DFT results

According to r2SCAN, Sn_Ta (site 3 of 3) in HfTa5C6 in C2/m (1 in 15) has a substitutional energy of 5.62 eV.
At the r2SCAN level, the (110) face of TaMn4Al3 in P4/mmm (8.5 Å film) shows a surface formation energy of 1.72 J/m².
At the r2SCAN level, Hg_Au in B2 CsAu (1 in 16) shows an a-axis length of 4.295 angstrom, an average bond length at the dopant site (8 nearest neighbors) of 3.856 angstrom and a ΔV_atom/V_atom of 1.120 %.
At the PET-OMat-S (machine-learned potential) level, ordered Mn2CoSi0.5Ge0.5 in P-4m2 shows a ΔE_mix vs. F-43m Mn2CoGe and F-43m Mn2CoSi of 3.770 meV per atom.
At the HSE06 level, B8P2As2BiSb3 in Pm shows a mean atomic volume of 15.4 A^3/atom.
At the PBEsol level, neutral Ti_Pt (site 2 of 5) in Ti3NbPt12 in P4/mmm (32-atom cell) shows an electronic DOS in a window of about ±0.4 eV centered on the Fermi energy of 0.714 states/eV per atom.
According to HSE06, a (0001) film of Mg4PdAu2 (about 15 Å thick (on the ordered crystal's own axes), with Cd for the outermost Mg) has a calculated bandgap of 0.00 eV.
According to PBEsol, the (100) surface of CeIr2Ge2 in P4/nmm (8.4 Å film) has a spin polarization P close to the Fermi level of 2.51 % and a maximum spin magnetic moment on a single atom of 0.061 μ_B.
According to r2SCAN, La_Zr (site 1 of 4) in Zr5Te6 in P-3m1 (1 in 15) has an electronic DOS in a window of about ±0.4 eV centered on the Fermi energy of 0.618 states/eV per atom.
According to LDA, the (010) face of CdHg4ZnS6 in Cm (12.2 Å film) has a calculated Eg (direct) of 0.695 eV.
At the MS2 level, SrVSbO6 in Cm shows a mean atomic volume of 14.0 A^3/atom.
At the r2SCAN+D3(BJ) level, In_Hf (next to 3 Se and 3 Te) in Hf2SnSe4Te2 in P3m1 (1 in 8) shows an a-axis length of 3.856 angstrom, a cell length c of 19.45 angstrom, an average bond length at the dopant site (6 nearest neighbors) of 2.850 angstrom and a ΔV_atom/V_atom of 0.792 %.
According to HSE06, the (100) surface of Ta8Rh in I4/mmm (9.7 Å film) has a work function φ of 3.86 eV.
At the r2SCAN+SOC level, Ag substituting for Au (next to 10 Au and 2 Ni) in NiAu7 in Fm-3m (1 in 28) shows a substitutional energy of -0.11 eV.
At the r2SCAN level, a (101) surface slab of BaMg (about 12 Å thick) shows a work function φ of 2.40 eV.
At the DSH level, ordered Cs2TlRhBr0.5Cl5.5 in P4mm (far pair) (remark: doubtful: the step to a band edge, which was taken from another method's bands, may not hold here) shows a calculated width of the largest electronic gap close to EF of 5.011 eV and a calculated gap between the highest occupied and lowest unoccupied levels of 5.011 eV.
At the N12 level, the (001) surface of NbIr2 in I41/amd (12.0 Å film) shows an electronic DOS in a window of about ±0.2 eV centered on the Fermi energy of 0.752 states/eV per atom.
At the PBEsol level, ordered LaZnSi0.75Ge0.25 in Imm2 shows an electronic DOS in a window of about ±0.4 eV centered on the Fermi energy of 0.616 states/eV per atom, a G_VRH of 60.57 GPa, a Young's modulus E in the Hill approximation of 146.2 GPa, a largest normal-mode wavenumber at the simulation cell's Brillouin-zone center of 338.4 cm-1, a ΔE_mix vs. P63/mmc LaZnSi and P63/mmc LaZnGe of -0.088 meV per atom and a Poisson's ratio νH in the Hill approximation of 0.207.
According to SCAN+rVV10, the (0001) surface of Ta3Mo4 in R-3m (19.5 Å film) has a work function φ of 3.99 eV.
According to r2SCAN, PdAgSn4 in P4/mmm has a calculated bandgap of 0.00 eV.
According to LDA, Cl_S in Zn3SSe2 in Cc (1 in 6) (remark: doubtful: it includes the strain energy of another functional's geometry) has a substitutional energy of 1.67 eV.
According to r2SCAN+rVV10+SOC, the (001) face of AuAg in Pmma (10.0 Å film) (remark: doubtful: it includes the strain energy of another functional's geometry) has a surface formation energy of 1.26 J/m².
At the r2SCAN+D3(BJ) level, neutral Au_As in AuAsO3 in C2/m (30-atom cell, from the pure elements) shows a formation energy of 5.00 eV.
According to SevenNet-l3i5 (machine-learned potential), Al4Zr3O12 in R-3 has a G_VRH of 97.97 GPa, a Young's modulus E in the Hill approximation of 253.7 GPa, an elastic modulus C11 of 349.3 GPa, an elastic modulus C12 of 165.8 GPa, an elastic modulus C13 of 134.3 GPa and an elastic modulus C33 of 299.1 GPa.